compound  space group  case  theory  remark  calculated Eg [eV]
Mo2AsS2  P21/m  (010) surface, 6.3 Å film  HSE06  -  0.0
PtK2H4 (100)  P42/mnm  thickness t = 5.6 Å  HISS  -  4.6
VOBr2  Immm  2D sheet, 1 monolayer  HSE06+D3(BJ)  -  1.1
MoNb2Zr (110)  P4/mmm  thickness t = 4.6 Å  LDA  -  0.0
CrNb2Ta2N5 (110)  I4mm  thickness t = 8.6 Å  HSE06  not the ground state  0.0
Al2MgSe4  R-3m  -  LDA  -  1.1
PtSnVSe6  Cm  2D sheet, 1 monolayer  rVV10  -  0.3
TiHf2S2Se4  C2/m  2D sheet, 2 layers thick  HSE06+D3  -  0.9